Simulation summary

Compound, Space group, System, Theory, Remark, Result
tetragonal HfTa2C3 (001), I4/mmm, 6.7 Å film, DFT-PBEsol, -, vacuum work function 3.55 eV
MnPtSb, F-43m, "(110) surface, 4.4 Å film", DFT-PBE, -, vacuum work function 4.41 eV
Si4Ge3Sn, R3m, "Ga substituting for Sn, 1 in 4", DFT-PBE, -, calculated energy gap between occupied and unoccupied states 0.000 eV
ZrTiN2, P4/mmm, "B substituting for N (next to 2 Ti and 4 Zr), 1 in 16", DFT-PBE, -, substitution energy 2.48 eV
TaNbAsP, Imm2, "(100) surface, 5.0 Å film", DFT-PBE, doubtful: it includes the strain energy of another functional's geometry, surface energy 2.38 J m⁻²
rhombohedral C4Si, R-3m, "Vac_Si^× center, 70-atom cell, C-rich", DFT (r2SCAN), -, E_form 6.11 eV
rhombohedral ScAlO3 (scandium aluminate), R3c, "(11-20) surface plane, 10.2 Å film", DFT (LDA), -, IP 7.04 eV
orthorhombic dicalcium stannide (001), -, 4.8 Å film, DFT-PBE, -, surface energy 0.79 J m⁻²
monoclinic Na2AgIn3S6, C2/m, -, DFT-PBEsol, -, mean atomic volume 20.1 Å³ per atom
cubic Mo (molybdenum), Im-3m, "(001) surface plane, 6.3 Å film", r2SCAN+rVV10, -, density of states within about 0.2 eV of the Fermi energy 1.302 states/eV per atom
monoclinic FeCo2Pt, C2/m, -, DFT (LDA), -, density of states within about 0.4 eV of the Fermi energy 1.190 states/eV per atom; spin polarization ratio near the Fermi energy -33.09 %; maximum atom-resolved spin moment 2.376 Bohr magnetons
monoclinic ordered Sn0.2Ge0.8 (100), C2/m, "6.1 Å film, hydrogen-capped", MACE-MPA-0 (machine-learned potential), -, γ (relative to bulk and molecular H2) 0.404 J m⁻²
monoclinic KCu3S2 (100), C2/m, 13.2 Å film, DFT-PBEsol, -, mean NN distance 2.343 Å; film thickness (nucleus to nucleus) 12.50 Å; minimum interatomic distance 2.113 Å
AlCu, -, "(001) film, about 13 Å thick (on the ordered crystal's own axes)", DFT (r2SCAN), -, density of states within about 0.2 eV of the Fermi energy 0.227 states/eV per atom
tetragonal Fe4Co3Pt, P4/mmm, -, DFT (r2SCAN), -, calculated band gap Eg 0.00 eV
trigonal In3AlPAs3, P3m1, -, DFT-PBEsol, -, unit cell dimension a 4.181 Å; unit-cell edge length c 13.74 Å